Calculated properties

Intact adsorbed H2O on (-111)-oriented monoclinic HfO2 with a hydroxylated surface holding 2.3 terminal OH, 2.3 bridged OH and 2.3 H2O per square nanometre (at a coverage of 0.76/nm²) was studied in r²SCAN on r²SCAN+rVV10 geometries, where its vacuum-level shift upon adsorption (vs. the adsorbate-free surface) equals -0.16 eV.

Within r²SCAN on r²SCAN+rVV10 geometries, intact adsorbed NH3 on SiO2(101) (α-cristobalite, OSiMe3: 2.4 nm⁻², OH: 2.4 nm⁻²) (at a coverage of 0.61/nm²) (remark: one of several forms of this termination) is found to have a vacuum-level shift upon adsorption (vs. the adsorbate-free surface) of -0.23 eV.